Calculations on In2AlAsSb2 in P3m1 (+1% biaxial strain in the (0001) plane) with PBEsol yield a lowest zone-center optical phonon frequency (negative if imaginary) of 36.94 cm^-1.
Calculations on TiWMoC2 in R3m, #160 with PET-OMat-S (machine-learned potential) yield a lowest zone-center optical phonon frequency (negative if imaginary) of 107.9 cm^-1.